crystal & symmetry & case & theory & remark & result \\
\hline
rhombohedral Fe$_2$Co$_3$ & R$\bar{3}$m, rhombohedral & (0001) facet, 8.1-Å-thick slab & PBEsol+DMFT & - & largest long-lived d-shell local moment in the paramagnetic state 2.406 μB; maximum equal-time d-shell moment 2.678 μB \\
Ti4CoAg & P4/mmm & - & PBEsol+DMFT & - & largest long-lived d-shell local moment in the paramagnetic state 0.340 μB; maximum equal-time d-shell moment 1.685 μB \\
cubic Laves phase ScCo$_2$ & - & neutral Co vacancy, 24-atom simulation cell & PBEsol+DMFT & - & largest long-lived d-shell local moment in the paramagnetic state 0.391 μB; maximum equal-time d-shell moment 1.498 μB \\
cubic InCoSb & F$\bar{4}$3m, cubic & neutral In vacancy, 24-atom simulation cell & PBEsol+DMFT & - & largest long-lived d-shell local moment in the paramagnetic state 0.288 μB; maximum equal-time d-shell moment 1.385 μB \\
trigonal TlCdCrCl$_6$ & P312, trigonal & (11$\bar{2}$0) facet, 6.5-Å-thick slab & PBEsol+DMFT & - & largest long-lived d-shell local moment in the paramagnetic state 3.007 μB; maximum equal-time d-shell moment 3.163 μB \\
TiCo2Ge & Fm-3m & - & PBEsol+DMFT & doubtful: differences from other cells or methods may come from unequal k-meshes, smearings or other settings & largest long-lived d-shell local moment in the paramagnetic state 0.475 μB; maximum equal-time d-shell moment 1.427 μB; quasiparticle mass enhancement 1.846 \\
WMo2VSe8 & Pmm2 & - & PBEsol+DMFT & - & largest long-lived d-shell local moment in the paramagnetic state 0.444 μB; maximum equal-time d-shell moment 1.871 μB \\
HfNbMnCo & F-43m & - & PBEsol+DMFT & - & largest long-lived d-shell local moment in the paramagnetic state 0.639 μB; maximum equal-time d-shell moment 1.824 μB \\
CoCu2Pd6 & Immm & - & PBEsol+DMFT & - & largest long-lived d-shell local moment in the paramagnetic state 1.887 μB; maximum equal-time d-shell moment 1.984 μB \\
tetragonal Sc$_3$Pd$_2$Ag & P4/mmm, tetragonal & - & PBEsol+DMFT & - & largest long-lived d-shell local moment in the paramagnetic state 0.011 μB; maximum equal-time d-shell moment 0.737 μB; quasiparticle mass enhancement 1.004 \\
tetragonal FeBi$_2$ & I4/mcm, tetragonal & (101) facet, 6.5-Å-thick slab & PBEsol+DMFT & - & largest long-lived d-shell local moment in the paramagnetic state 2.229 μB; maximum equal-time d-shell moment 2.522 μB \\
hexagonal Y$_3$MnAl$_3$Si$_2$ & P$\bar{6}$2m, hexagonal & - & PBEsol+DMFT & not the ground state & largest long-lived d-shell local moment in the paramagnetic state 2.312 μB; maximum equal-time d-shell moment 2.786 μB \\
tetragonal SrCo$_2$GeP & I4mm, tetragonal & - & PBEsol+DMFT & - & largest long-lived d-shell local moment in the paramagnetic state 0.128 μB; maximum equal-time d-shell moment 1.390 μB \\
tetragonal CaRuFeSi$_2$ & I$\bar{4}$m2, tetragonal & neutral Si vacancy, 25-atom simulation cell & PBEsol+DMFT & - & largest long-lived d-shell local moment in the paramagnetic state 1.991 μB; maximum equal-time d-shell moment 2.390 μB \\
NaCuMnSe2 & Cm & Zn substituting for Cu, 1 in 6 & PBEsol+DMFT & - & largest long-lived d-shell local moment in the paramagnetic state 4.759 μB; maximum equal-time d-shell moment 4.785 μB \\
cubic TiCu$_3$ & Fm$\bar{3}$m, cubic & - & PBEsol+DMFT & - & largest long-lived d-shell local moment in the paramagnetic state 0.228 μB; maximum equal-time d-shell moment 1.694 μB; quasiparticle mass enhancement 1.166 \\
trigonal BaRhSbO$_6$ & P312, trigonal & - & PBEsol+DMFT & - & largest long-lived d-shell local moment in the paramagnetic state 1.342 μB; maximum equal-time d-shell moment 1.851 μB \\
trigonal MnTi$_3$C$_2$As$_2$ & P3m1, trigonal & - & PBEsol+DMFT & - & largest long-lived d-shell local moment in the paramagnetic state 1.664 μB; maximum equal-time d-shell moment 2.444 μB \\
NbWMn₄ & No. 216 & neutral W on the Mn site, 24-atom cell & PBEsol+DMFT & - & largest long-lived d-shell local moment in the paramagnetic state 0.728 μB; maximum equal-time d-shell moment 2.161 μB \\
cubic VNi$_7$ & Fm$\bar{3}$m, cubic & - & PBEsol+DMFT & - & largest long-lived d-shell local moment in the paramagnetic state 0.343 μB; maximum equal-time d-shell moment 1.938 μB \\
A15 Cr$_3$Ir & - & - & PBEsol+DMFT & - & largest long-lived d-shell local moment in the paramagnetic state 0.479 μB; maximum equal-time d-shell moment 2.060 μB \\
orthorhombic SrRh$_2$SiGe & Cmme, orthorhombic & - & PBEsol+DMFT & - & largest long-lived d-shell local moment in the paramagnetic state 0.051 μB; maximum equal-time d-shell moment 1.135 μB \\
L12 AuCu$_3$ & - & Rh-on-Cu substitution, with 16.7% rhodium & PBEsol+DMFT & - & largest long-lived d-shell local moment in the paramagnetic state 0.096 μB; maximum equal-time d-shell moment 1.133 μB \\
orthorhombic Fe$_2$Co$_5$Ge & Pbam, orthorhombic & - & PBEsol+DMFT & - & largest long-lived d-shell local moment in the paramagnetic state 2.081 μB; maximum equal-time d-shell moment 2.485 μB \\
tetragonal MnPt$_5$P & P4/mmm, tetragonal & Co-on-Pt substitution (11-fold site), 1-in-20 replacement & PBEsol+DMFT & - & largest long-lived d-shell local moment in the paramagnetic state 4.125 μB; maximum equal-time d-shell moment 4.205 μB \\
rhombohedral Y$_4$Ru$_2$Ag & R$\bar{3}$m, rhombohedral & (0001) facet, 7.7-Å-thick slab & PBEsol+DMFT & - & largest long-lived d-shell local moment in the paramagnetic state 0.036 μB; maximum equal-time d-shell moment 1.460 μB; quasiparticle mass enhancement 1.042 \\
Fe3Al4 & C2/m & - & PBEsol+DMFT & - & largest long-lived d-shell local moment in the paramagnetic state 1.456 μB; maximum equal-time d-shell moment 2.100 μB \\
V$_2$MnPd$_8$ & - & (100) thin film, slab thickness of about 13 Å, indexed in the ordered cell, Pd atoms nearest the surface replaced with Ag & PBEsol+DMFT & - & largest long-lived d-shell local moment in the paramagnetic state 3.980 μB; maximum equal-time d-shell moment 4.064 μB \\
FePt$_2$ & - & (10$\bar{1}$0) thin film, ~13 Å thick & PBEsol+DMFT & - & largest long-lived d-shell local moment in the paramagnetic state 2.915 μB; maximum equal-time d-shell moment 3.045 μB \\
trigonal Ta$_4$CrMo$_5$C$_4$N$_6$ & P3m1, trigonal & far configuration & PBEsol+DMFT & - & largest long-lived d-shell local moment in the paramagnetic state 0.303 μB; maximum equal-time d-shell moment 1.964 μB \\
tetragonal TlCuMnSe$_2$ & I$\bar{4}$m2, tetragonal & neutral Cu vacancy, 25-atom simulation cell & PBEsol+DMFT & not the ground state & largest long-lived d-shell local moment in the paramagnetic state 4.671 μB; maximum equal-time d-shell moment 4.710 μB \\
tetragonal Ni$_9$Ga$_2$As & P4/mmm, tetragonal & neutral Ga vacancy, 48-atom simulation cell & PBEsol+DMFT & - & largest long-lived d-shell local moment in the paramagnetic state 0.245 μB; maximum equal-time d-shell moment 1.029 μB \\